Computed values

According to rev-vdW-DF2, CH₂OH adsorbed on Mo(321) already carrying 6.3 Br adatoms per square nanometre (slab area 1.11 × 10⁻¹⁴ cm² per cell) (remark: the layer rearranges into a higher form than its reference, and a lower one may exist) has a total net Bader charge summed over the adsorbate atoms of -0.38 e, a work-function difference between the surface with and without the adsorbate of -0.08 eV and a maximum harmonic vibrational wavenumber of the adsorbate of 3386 cm-1.
At the r²SCAN+rVV10 level, PH₃ on clean Ge(111)-(2×2) with adatoms and rest atoms (molecular adsorption, coverage 0.60 nm⁻²) shows a q_ads (Bader, net) of 0.00 e and a VL shift upon adsorption of -0.12 eV.
At the rev-vdW-DF2 level, CHCHCC_ads on rhodium (100) shows a total net Bader charge summed over the adsorbate atoms of -0.65 e, an adsorbate-induced work function change, one adsorbate per 1.16 nm² of -0.32 eV and a maximum harmonic vibrational wavenumber of the adsorbate of 3008 cm-1.